DFT results

intermetallic Ir₄PdAuZn₆ (space group I4/mmm, No. 139); r2SCAN; DOS near EF (about ±0.4 eV): 0.429 states/eV per atom
Sr₂IrPtGe₆ (strontium iridium platinum germanide) (space group Amm2, No. 38); r2SCAN; DOS near EF (about ±0.4 eV): 0.303 states/eV per atom; largest normal-mode wavenumber at the simulation cell's Brillouin-zone center: 248.5 cm-1; formation energy referenced to the I4mm phases of SrIrGe₃ and SrPtGe₃: -5.976 meV/atom
GeSi (space group P4/nmm, No. 129), constrained to the PdSi lattice; PBEsol; DOS near EF (about ±0.4 eV): 0.357 states/eV per atom; Drude ħω_p (rms average over x, y and z): 12.96 eV; intraband plasma frequency ωp (E ∥ ab): 12.67 eV; ħω_p,c: 13.52 eV; ⟨ρλ⟩ (orientational average): 4.716 10⁻¹⁶ Ω m²; ρ0λ within the basal plane: 4.837 10⁻¹⁶ Ω m²
Cu4Si (space group I4/m); HSE06; DOS near EF (about ±0.4 eV): 0.190 states/eV per atom
intermetallic TiAl₃Co₄ (space group Im3̄m, No. 229); r2SCAN+SOC; DOS near EF (about ±0.4 eV): 0.585 states/eV per atom
intermetallic MgHfZrIn₃ (space group I4/mmm, No. 139); WC; DOS near EF (about ±0.4 eV): 0.565 states/eV per atom
intermetallic ZrAuAgZn (space group Imm2, No. 44); r2SCAN; DOS near EF (about ±0.4 eV): 0.385 states/eV per atom; largest normal-mode wavenumber at the simulation cell's Brillouin-zone center: 193.2 cm-1
NiAgO₂ (nickel silver oxide) (space group P2/m, No. 10); LDA; DOS near EF (about ±0.4 eV): 0.478 states/eV per atom